Simulation summary

[r2SCAN meta-GGA] Ti3Cu4SiGe in P-6, on the lattice of Hf3Cu4SiGe: density of states within about 0.2 eV of the Fermi energy = 0.488 states/eV per atom
[HSE06 hybrid DFT] Sc5Pb4 in #12: density of states within about 0.2 eV of the Fermi energy = 0.520 states/eV per atom
[r2SCAN meta-GGA] Mg2ZnHg3O6 in C2/m: formation energy from the elements = -1.45 eV/atom
[DFT (PBEsol)] Cs2SrF4 in #139: atomic volume = 23.4 Å³/atom
[MACE-MPA-0 (machine-learned potential)] Nb4Fe5Ge in #123: bulk modulus B = 180 GPa
[HSE06 hybrid DFT] wolframite-type ScTaO4 in P2/c, +1.2% uniaxial strain along [010]: length of lattice vector a = 4.778 Å, unit-cell edge length b = 5.767 Å, unit cell dimension c = 5.108 Å, ρ_calc = 6.841 g cm⁻³, average nearest-neighbour interatomic distance = 1.953 Å, shortest bond length from Ta to its first coordination sphere = 1.892 Å
[DFT (PBEsol)] LiTiSe2 in #164, at 4 GPa: density of states within about 0.2 eV of the Fermi energy = 0.526 states/eV per atom, ⟨v_F⟩ = 3.744 10⁵ m/s, polycrystalline shear modulus in the Voigt-Reuss-Hill approximation = 51.72 GPa, Hill-averaged Young's modulus = 127.0 GPa, stiffness matrix element C11 = 150.3 GPa, stiffness matrix element C12 = 46.81 GPa
[DFT (PBEsol)] Nb3W4Mo in #123: calculated electronic band gap = 0.00 eV
[r2SCAN meta-GGA] Hg3Zn5S6Te2 in #156, under uniaxial strain of +1% in the [0001] direction, other dimensions fixed: average nearest-neighbour interatomic distance = 2.430 Å, shortest bond length from S to its first coordination sphere = 2.311 Å, longest S bond length in the first coordination shell = 2.566 Å
[vdW-DF-cx] ZrTi5Ga2O2 in Amm2: calculated electronic band gap = 0.00 eV
[rVV10] HgSnSeTe in Amm2: atomic volume = 30.3 Å³/atom
[HSE06+D3(BJ)] Ti2I3Br3 in Amm2 (remark: doubtful): calculated electronic band gap = 1.13 eV
[EAM (force field)] Co3PtNi2 in P2/m, +2.25% uniaxial strain along [010]: atomic volume = 11.6 Å³/atom
[SevenNet-0 (machine-learned potential)] Ta8Nb2Pd in C2/m, -1.6% uniaxial strain along [010]: strain energy = 0.948 meV atom⁻¹, longitudinal stress in uniaxial tension (+) or compression (−) = -1.050 GPa
[HSE06 hybrid DFT] Au4CuZnGa2 in #123: density of states within about 0.2 eV of the Fermi energy = 0.204 states/eV per atom
[DFT (PBEsol)] SiO2 in #14: effective mass of electrons = 0.58 m_0; vs measured: SiO2 (amorphous): electron mass = 0.5 m_e (film, tunnelling effective mass, thermally grown thin oxide, Fowler-Nordheim tunnelling)